We ran DFT (PBEsol) on wolframite-type FeVO4 [P2/c] and found that its magnetic moment per atom is 0.8 Bohr magnetons per atom. We ran HISS on Cl3FMnTl2 [Immm, orthorhombic] (remark: not the ground state) and found that its magnetic moment per atom is 0.7 Bohr magnetons per atom. When MnFe3Se4 [P-42m] is calculated with r2SCAN meta-GGA, the magnetic moment per atom is 0.1 Bohr magnetons per atom. When Al4Co5Ti3 [Pmm2, orthorhombic] is calculated with BEEF-vdW, the magnetic moment per atom is 0.1 Bohr magnetons per atom. When CrGa [Pm-3m, cubic] (+1.6% uniaxial strain along [111]) is calculated with PBEsol+SOC, the magnetic moment per atom is 0.0 Bohr magnetons per atom. When O8TiV2W [Cm, monoclinic] is calculated with TM, the magnetic moment per atom is 0.3 Bohr magnetons per atom. When NdSF [P4/nmm] is calculated with r2SCAN meta-GGA, the magnetic moment per atom is 1.0 Bohr magnetons per atom. When CuCr5Se8 [F-43m] (+2.4% biaxial strain in the (001) plane) is calculated with HSE06 hybrid DFT, the magnetic moment per atom is 1.1 Bohr magnetons per atom.